First-principles data

According to r²SCAN+rVV10, tetragonal (P42/nmc) ZrO2 with Y on 6.25% of the cation sites and Nb on 6.25% of the cation sites (stress-free, one quasi-random Zr28Y2Nb2O64 cell) has a mean net Bader charge of Y of 2.26 e, a mean net Bader charge of Zr of 2.70 e, a mean net Bader charge of Nb of 2.84 e and a mean net Bader charge of O of -1.34 e.